According to r2SCAN, Ca₃Al₂TiO₈ (space group P2₁, No. 4) has an electron mass (along b) of 1.3 m_e and an electron mass (along a) of 1.5 m_e.
According to r²SCAN+U, CuMoF₆ (space group P1̄, No. 2) has a magnetic moment of 0.12 μB per atom.
At the r2SCAN level, Y₂RhIrIn₄ (space group Amm2, No. 38) shows a volume of 21.7 Å³ per atom.
According to r2SCAN, YSc₂Ru (space group Immm, No. 71) has a unscreened plasma energy of free electrons of 3.47 eV, a least unscreened plasma energy over polarisations of 2.75 eV, a lowest plasmon of 12.29 eV, a sunlight absorbed by an opaque piece of 46 %, a daylight through a 10 nm film of 27 % and a width of hyperbolic range of 0.00 eV.
At the r²SCAN+rVV10 shifted to the HSE06 gap level, SnGeS2 (space group Pmc21) shows a calculated onset above band gap of 0.53 eV, an onset of direct absorption at 10 per μm of 2.20 eV, a direct absorption at 589 nm of 5.8 per μm and an efficiency of an ideal solar cell 0.5 μm thick by direct absorption of 17.6 %.
According to r²SCAN + spin-orbit coupling, C5H5AgO4 (space group P21) has a valence spin splitting of 0.00 meV and a conduction spin splitting of 0.00 meV.
At the r2SCAN level, HfRh₆SiP₃ (space group P6̄, No. 174) shows an absorption of a small sphere in water (400 to 700 nm) of 11 μm²/μm³ and an absorption of a small sphere in water (700 to 1350 nm) of 4.5 μm²/μm³.
At the r²SCAN+rVV10 level, BiSb2 (space group P-3m1) shows an interband ε2 (3 eV) of 10 and an interband ε2 (5 eV) of 4.0.
According to r²SCAN+rVV10, CsTiS₂ (space group Ama2, No. 40) has an electron density of states mass of 4.1 m_e, an effective density of conduction states at 300 K of 2.1e+20 per cm³, a distance to the next conduction band of its spin of 0.11 eV, a hole mass of 8.7 m_e, a hole density of states mass of 13 m_e and an effective density of valence states at 300 K of 1.2e+21 per cm³.
At the r²SCAN+rVV10 level, C22H26CdN8O6 (space group P-1) shows a calculated least direct gap of 3.57 eV.
At the r²SCAN + spin-orbit coupling level, BaMgSe₂ (space group Pnma, No. 62) shows a valence spin splitting of 0.00 meV, a valence spin splitting coefficient α of 0.00 eV Å, a conduction spin splitting of 0.00 meV and a conduction spin splitting coefficient α of 0.00 eV Å.
At the r2SCAN level, KIn(SeO₄)₂ (space group R3̄, No. 148) shows a formation energy of -1.21 eV per atom.